DFT results

* Y2AlInO6 (space group Cm), -3% equibiaxial strain in (100), other strain components zero: r2SCAN meta-GGA computed band gap 3.68 eV
* Lu2HfO5 (space group Cmcm): r2SCAN meta-GGA density 8.524 g/cm³, mean distance to the nearest neighbour 2.094 Å, lattice constant a 4.045 Å, lattice constant b 10.93 Å, lattice constant c 10.73 Å, mean distance from the Lu site to its 6 nearest neighbours 2.226 Å
* MgZn3S3Te (space group P3m1): GW (G₀W₀@HSE06) computed smallest direct gap 2.034 eV
* Mg5Ni (space group P4/mmm): PET-OMat-S (machine-learned potential) (remark: without LO-TO splitting) top optical phonon 277 cm⁻¹